crystal, space group, method, G-modulus [GPa], Young's modulus [GPa], Poisson's coefficient ν, density ρ [g/cm3], bulk modulus [GPa], AU
C10H10Br8N2Sn, P-1, r2SCAN+rVV10, 6.3, 16.4, 0.30, 3.09, 13.7, 0.79
C8H10CuNS, R3, r2SCAN+rVV10, 5.6, 14.5, 0.30, 1.75, 12.0, 1.1
Pd2ZnAl2, P-3m1, r²SCAN, 52.9, 140, 0.33, 6.95, 135, 0.47
Hf3AlB8, P6/mmm, r²SCAN, 167, 405, 0.21, 9.39, 232, 1.4
ZnPt12O16, Fm-3, r²SCAN, 66.5, 182, 0.37, 12.4, 235, 0.21
Ba4AgGa, P4/mmm, r2SCAN+rVV10, 9.7, 24.4, 0.26, 4.69, 16.4, 0.22
Sr4NiRh2C5, C2/m, r²SCAN, 29.0, 76.9, 0.33, 5.03, 73.0, 2.4
Mg2Pt2Al3, C2/m, r²SCAN, 59.4, 150, 0.26, 7.19, 102, 0.95